Calculated properties

[DFT-PBEsol] HfNiGe(100) slab (Pnma, No. 62), 12.9 Å film: work function Φ = 4.6 eV
[hybrid DFT (HSE06)] Sc3Zr(110) slab (P4/mmm, No. 123), 4.5 Å film: work function Φ = 2.8 eV
[DFT (r2SCAN)] V2AlN(11-20) slab (R-3m, No. 166), 5.7 Å film: work function Φ = 3.8 eV
[hybrid DFT (HSE06)] MnPtCu2(100) slab (I4/mmm, No. 139), 5.5 Å film: work function Φ = 4.4 eV
[hybrid DFT (HSE06)] ZnAl3, (110)-cut slab, about 8 Å thick ({100} on the underlying cubic axes), with Cd for the outermost Al: work function Φ = 4.2 eV
[hybrid DFT (HSE06)] Hf3Co2Cu(110) slab (P4/mmm, No. 123), 8.9 Å film: work function Φ = 3.9 eV
[DFT (r2SCAN)] CoAuIn(11-20) slab (P3m1, No. 156), 4.4 Å film (remark: doubtful): work function Φ = 4.4 eV
[DFT (r2SCAN)] Hf4ZrSe8Te2, neutral selenium monovacancy (site 8 of 8) in a sheet, 30-atom cell: work function Φ = 4.7 eV
[DFT (r2SCAN)] Mo5Ag(100) slab (P2/m, No. 10), 5.3 Å film: work function Φ = 4.1 eV
[hybrid DFT (HSE06)] CaRuRhC2(100) slab (I-4m2, No. 119), 14.8 Å film: work function Φ = 4.8 eV
[DFT-PBEsol] Co2Pt (C2/m), (100) surface, 11.6 Å film: work function Φ = 4.8 eV
[vdW-DF-C09] AuSnBi(110) slab (F-43m, No. 216), 12.1 Å film: work function Φ = 4.2 eV
[DFT (LDA)] Sr2MgSn(110) slab (Fm-3m, No. 225), 8.5 Å film (remark: doubtful): work function Φ = 3.3 eV
[hybrid DFT (HSE06)] ScSeS (P21), (100) surface, 3.7 Å film (remark: doubtful: the cell's symmetry or starting geometry may have kept it from a lower structure): work function Φ = 4.6 eV
[DFT-PBEsol] Sc2NiGa(110) slab (P4/mmm, No. 123), 4.5 Å film: work function Φ = 3.5 eV
[vdW-DF-cx] MgScIr2Ga2, (11-20) film, about 9 Å thick: work function Φ = 4.2 eV
[DFT (r2SCAN)] NbIr, (001)-cut slab, about 10 Å thick, with V for the outermost Nb: work function Φ = 4.4 eV
[DFT-PBEsol] Rb4PtAs2(11-20) slab (R-3m, No. 166), 5.8 Å film: work function Φ = 1.6 eV
[HSE12s] Rh4Cu(10-11) slab (R-3m, No. 166), 4.6 Å film: work function Φ = 4.9 eV
[DFT (r2SCAN)] Au3CuIn, (100) film, about 8 Å thick (on the ordered crystal's own axes): work function Φ = 4.6 eV
[vdW-DF-cx] NiFe(100) slab (P4/nmm, No. 129), 6.1 Å film: work function Φ = 4.1 eV
[hybrid DFT (HSE06)] YNiGe3(100) slab (Cmmm, No. 65), 4.0 Å film: work function Φ = 4.5 eV
[vdW-DF3-opt1] In3AlN4 (R-3m), (11-20) surface, 4.8 Å film (remark: doubtful): work function Φ = 4.7 eV
[MS-B86bl] FeB(100) slab (Cmcm, No. 63), 8.5 Å film: work function Φ = 4.3 eV; vs lab value: FeB (Pnma): work function 3.6 eV